β-tellurium trioxide(11-20) surface, top layer 2 O, then O by r²SCAN -> displacement of surface oxygen atoms away from the middle of the slab 0.49 Å
tetragonal Sr$_3$SiO$_5$ (tristrontium silicate) (No. 130), (001) face, top layer a half-occupied layer of Sr, then O by r²SCAN -> displacement of surface strontium atoms away from the middle of the slab -0.32 Å
rhombohedral Co$_3$Ta(10-11) surface (No. 166), top layer a half-occupied layer of Co, then 2 Co and Co by r²SCAN -> displacement of surface cobalt atoms away from the middle of the slab -0.07 Å
orthorhombic RbCdBr$_3$ (rubidium cadmium bromide) (No. 62), (001) face, top layer Br, then Cd by r2SCAN+rVV10 -> displacement of surface bromine atoms away from the middle of the slab -0.91 Å
orthorhombic Ho$_2$InNi$_2$(110) surface (No. 65), top layer Ho, then Ni by r²SCAN -> displacement of surface holmium atoms away from the middle of the slab -0.12 Å
orthorhombic MnSbSn(111) surface (No. 69), top layer Sn, then Mn by r²SCAN -> displacement of surface tin atoms away from the middle of the slab -0.17 Å
Tl5Se2I (I4/mcm), (112) surface, ending in half a plane of Tl over Tl by r2SCAN+rVV10 -> displacement of surface thallium atoms away from the middle of the slab -0.11 Å
cubic As$_4$GeS$_8$(100) surface (No. 216), top layer As$_2$S$_4$, then Ge by r²SCAN -> displacement of surface arsenic atoms away from the middle of the slab -0.05 Å, displacement of surface sulfur atoms away from the middle of the slab 0.01 Å
molysite (FeCl3) (R-3), (10-17) surface, ending in Cl over Cl and Fe by r2SCAN+U+rVV10 -> displacement of surface chlorine atoms away from the middle of the slab -0.07 Å
orthorhombic Ta$_3$W(110) surface (No. 63), top layer TaW, then 2 Ta by r²SCAN -> displacement of surface tungsten atoms away from the middle of the slab -0.27 Å, displacement of surface tantalum atoms away from the middle of the slab -0.12 Å
C15 LaMg$_2$(100) surface, top layer a half-occupied layer of Mg, then La by r²SCAN -> displacement of surface magnesium atoms away from the middle of the slab -0.20 Å
triclinic C$_{10}$H$_8$ClMnN$_3$O$_2$(100) surface (No. 2), top layer 2 H, then H by r2SCAN+rVV10 -> displacement of surface hydrogen atoms away from the middle of the slab 0.02 Å
chromium germanium carbide MAX phase(10-10) surface (No. 194), top layer Ge (out of Cr$_2$Ge), then 2 Cr (out of Cr$_2$Ge) and 2 C by r²SCAN -> displacement of surface germanium atoms away from the middle of the slab -0.25 Å
tetragonal Rh$_2$Si$_2$Tb(001) surface (No. 139), top layer a half-occupied layer of Tb, then Si by r²SCAN -> displacement of surface terbium atoms away from the middle of the slab -0.37 Å
tetragonal PPd$_5$Sn(112) surface (No. 123), top layer 2 Pd, then PdSnP by r²SCAN -> displacement of surface palladium atoms away from the middle of the slab -0.10 Å
monoclinic C$_6$H$_4$Cl$_3$CsN$_2$O$_3$(110) surface (No. 11), top layer a half-occupied layer of H, then 2 H, N, O, a half-occupied layer of H and OCl by r2SCAN+rVV10 -> displacement of surface hydrogen atoms away from the middle of the slab -0.08 Å
orthorhombic CoSi$_2$Y(001) surface (No. 63), top layer CoSi2Y, then CoSi2Y by r²SCAN -> displacement of surface yttrium atoms away from the middle of the slab -0.10 Å, displacement of surface cobalt atoms away from the middle of the slab 0.04 Å, displacement of surface silicon atoms away from the middle of the slab 0.00 Å
YMgCu2 (P63/mmc), (10-10) surface, ending in half a plane of Mg over YCu2 by r²SCAN -> displacement of surface magnesium atoms away from the middle of the slab -0.07 Å
monoclinic COZr$_2$(010) surface (No. 15), top layer O (out of COZr2), then Zr2C (out of COZr2) and COZr2 by r²SCAN -> displacement of surface oxygen atoms away from the middle of the slab -0.28 Å
tetragonal ordered CdTe$_{0.5}$Se$_{0.5}$(112) surface (No. 115), top layer Cd, then CdTeSe by r2SCAN+rVV10 -> displacement of surface cadmium atoms away from the middle of the slab -0.60 Å
monoclinic BiCsGeS$_4$(100) surface (No. 14), top layer BiS$_2$, then S by r2SCAN+rVV10 -> displacement of surface bismuth atoms away from the middle of the slab -0.33 Å
β-tin(II) pyrophosphate(010) surface (No. 2), top layer a half-occupied layer of O, then Sn by r²SCAN -> displacement of surface oxygen atoms away from the middle of the slab -0.20 Å
Sc5Se6 (C2/m), (001) surface, ending in half a plane of Sc over 3 Se by r²SCAN -> displacement of surface scandium atoms away from the middle of the slab -0.59 Å
rhombohedral O$_2$RbY(0001) surface (No. 166), top layer a half-occupied layer of Rb, then O by r²SCAN (remark: The ionisation energy lies outside the usual range, so it may be wrong) -> displacement of surface rubidium atoms away from the middle of the slab -0.30 Å
B20-type manganese monogermanide(110) surface, top layer Ge, then MnGe by r²SCAN -> displacement of surface germanium atoms away from the middle of the slab 0.11 Å
α″-Fe$_8$N(101) surface, top layer a half-occupied layer of N, then 3 Fe by r²SCAN -> displacement of surface nitrogen atoms away from the middle of the slab -0.12 Å
LaCr2Al20 (Fd-3m), (110) surface, ending in half a plane of CrAl over 2 Al by r²SCAN -> displacement of surface aluminum atoms away from the middle of the slab -0.28 Å, displacement of surface chromium atoms away from the middle of the slab 0.01 Å
trigonal LaO$_6$PdSb(10-12) surface (No. 163), top layer 2 O, then 2 O and PdSb by r²SCAN -> displacement of surface oxygen atoms away from the middle of the slab 0.00 Å
orthorhombic NSc$_2$Zr(101) surface (No. 71), top layer Sc, then ZrN by r²SCAN -> displacement of surface scandium atoms away from the middle of the slab -0.20 Å
monoclinic Se$_6$Sr$_5$Y(131) surface (No. 12), top layer Se, then Sr$_5$YSe$_4$ by r2SCAN+rVV10 -> displacement of surface selenium atoms away from the middle of the slab -0.01 Å
ZrRh3B (Pm-3m), (100) surface, ending in half a plane of ZrRh over Rh2B by r²SCAN -> displacement of surface zirconium atoms away from the middle of the slab -0.41 Å, displacement of surface rhodium atoms away from the middle of the slab 0.13 Å
tetragonal Cs$_3$F$_7$Ni(110) surface (No. 127), top layer a half-occupied layer of Cs$_2$F$_2$, then Cs by r2SCAN+U -> displacement of surface cesium atoms away from the middle of the slab -0.37 Å, displacement of surface fluorine atoms away from the middle of the slab -0.28 Å